Computed values

NaAlO2 (sodium aluminum dioxide) (No. 33); hybrid DFT (HSE06); calculated smallest direct gap 5.81 eV
BaPd5 (No. 191); DFT (r2SCAN); volume per atom 19.4 Å3/atom
2H-WTe2 (P63/mmc); HSE06, with r²SCAN's spin-orbit correction; calculated energy gap of the photodiode's absorbing layer 1.05 eV
GdGaCl (No. 164); r²SCAN+rVV10; shear modulus 24 GPa; elastic modulus 59 GPa
CuInGeS4 (No. 82); DFT (r2SCAN); net magnetic moment μ 0.00 μB per atom
Ga2SiTe (I-42d); hybrid DFT (HSE06); clamped-ion dielectric permittivity ε(∞) 11.52; lowest zone-center optical phonon frequency 65 cm^-1; highest zone-centre phonon wavenumber with the longitudinal-optical (LO) correction 415 cm^-1
MgAuGa (No. 189); r²SCAN, intrinsic part, bands filled at 300 K; r2SCAN spin Hall conductivity with spin polarization parallel to the spin current 129 ħ/e S/cm; intrinsic spin Hall conductivity calculated with r²SCAN 349 ħ/e S/cm
GeAsTe2 (No. 123); G0W0@r²SCAN; τe at 2 eV (G₀W₀) 8.8 fs; electron IMFP at 2 eV (G0W0) 14.0 nm; electron IMFP at 5 eV (G0W0) 2.8 nm; G0W0 hole lifetime at 2 eV 12.4 fs; G0W0 hole inelastic mean free path at 2 eV 14.4 nm